When Sn4I7Br [P3m1] is calculated with r2SCAN+rVV10, the density of states effective mass for electrons is 0.63 m₀, the effective density of states at the conduction band edge at 300 K is 1.2e+19 cm⁻³, the spacing of the two lowest CBs is 0.26 eV, the hole effective mass mh* is 3.0 m₀, the hole DOS effective mass is 1.8 m₀ and the Nv at 300 K is 6.2e+19 cm⁻³. We ran r2SCAN+U on MnCrAsO6 [P42nm] and found that its density of states effective mass for electrons is 2.5 m₀, its effective density of states at the conduction band edge at 300 K is 1e+20 cm⁻³, its spacing of the two lowest conduction bands in the spin channel of the CBM is 0.00 eV, its energy of the opposite-spin conduction band minimum above the CBM is 0.81 eV, its hole effective mass mh* is 4.6 m₀ and its hole DOS effective mass is 6.0 m₀.